Task: estimate the r2SCAN ΔSCF on r2SCAN+rVV10 geometries result for an F atom (bonded to Si) of intact adsorbed SiF2 on pristine C54 TiSi₂(001) (0.64 nm⁻² coverage) (remark: its lab check passed, but had no case like this; the thin slab distorts; the surface is metastable, as it has a lower form; a bond of the surface opens).
Answer: F 1s BE (vs. EF, one-point calibration to experiment) 686.00 eV